Calculated properties

## Ag2Cu5 in R-3m, (11-20) surface, 6.7 Å film
DFT (r2SCAN) results
E<sub>vac</sub> − E<sub>F</sub>: 4.27 eV

## beta-GaSe, point defect Ir<sub>Ga</sub>, 1 out of 16
r²SCAN+D3(BJ) results
remark: doubtful
substitution energy: 2.77 eV

## Cu<sub>3</sub>Sn intermetallic in No. 194, point defect Na<sub>Sn</sub>, 1 out of 6
DFT (r2SCAN) results
unit cell dimension a: 5.521 Å
c lattice constant: 4.263 Å
mean dopant–neighbour distance over the 12 closest atoms: 2.796 Å
relative change in volume per atom: 0.216 %

## cesium titanium telluride CsTiTe<sub>2</sub> in No. 15, (0 0 1)-oriented surface, thickness t = 11.8 Å
DFT (PBEsol) results
electron affinity: 3.85 eV

## NiSn4 in P4/nbm, (100) surface, 6.3 Å film
hybrid DFT (HSE06) results
remark: doubtful: it includes the strain energy of another functional's geometry
surface energy σ: 0.33 J m⁻²

## YPtSn intermetallic in No. 189
DFT-LDA results
near-Fermi-level density of states (DOS, window half-width ≈ 0.2 eV): 0.327 states/eV per atom

## TiNbCAs in No. 187, (11-20)-oriented surface, thickness t = 8.1 Å
DFT (r2SCAN) results
near-Fermi-level density of states (DOS, window half-width ≈ 0.2 eV): 0.437 states/eV per atom

## MgZnC<sub>2</sub>N<sub>4</sub> in No. 10
DFT (r2SCAN) results
cell volume per atom: 10.7 Å^3/atom